DFT results

r2SCAN meta-GGA gives orthorhombic W₂RhIr₅ [Amm2] a reflectance (450 nm) of 60 %, a reflectance (550 nm) of 59 %, a reflectance (633 nm) of 56 % and a reflectance (650 nm) of 56 %.
r2SCAN+U gives cubic Co₂Pd₂O₇ [Fd3̄m] a reflectance (450 nm) of 39 %, a reflectance (550 nm) of 26 %, a reflectance (633 nm) of 23 % and a reflectance (650 nm) of 24 %.
r2SCAN meta-GGA gives orthorhombic Sr₃Ni₆Si₂P₄ [Immm] a reflectance (450 nm) of 33 %, a reflectance (550 nm) of 46 %, a reflectance (633 nm) of 54 % and a reflectance (650 nm) of 56 %.
r2SCAN+rVV10 gives Y8PTe3Se3 [R-3m] a reflectance (450 nm) of 25 %, a reflectance (550 nm) of 40 %, a reflectance (633 nm) of 47 % and a reflectance (650 nm) of 48 %.